We ran RPBE//rev-vdW-DF2 on CH3 adsorbed on Ru(10-15) precovered with 1.2 dmbd per nm² (1.69 nm² cell, dmbd: 2,3-dimethylbutadiene) (remark: the same calculation in rev-vdW-DF2 missed its lab check on clean surfaces) and found that its adsorption energy (negative values indicate binding) is -2.09 eV. We ran rev-vdW-DF2 on Al(N(CH3)2)2(dmap) adsorbed on Al-terminated NiAl(100) (dmap: 1-dimethylamino-2-propoxide) (remark: this method missed its lab check) and found that its adsorption energy (negative values indicate binding) is -3.32 eV and its formation energy w.r.t. Al(s) + CH4(g) + H2O(g) + NH3(g) + H2(g) is 3.00 eV. We ran rev-vdW-DF2 on Mo((CH3)3CN)2(N(CH3)2)2 adsorbed on Mo(321) precovered with 5.4 Si per nm² (simulation cell of 1.67 nm² in the surface plane) (remark: this method missed its lab check on clean surfaces) and found that its adsorption energy (negative values indicate binding) is -2.89 eV. We ran rev-vdW-DF2//r2SCAN+rVV10 on SiH3(NMe2) adsorbed on GaAs(100)-(2×2), ending in As-S pairs (molecular adsorbate, areal density 0.78 nm⁻²) (remark: not checked against measurements) and found that its E_ads (negative for stable adsorption) is -0.52 eV.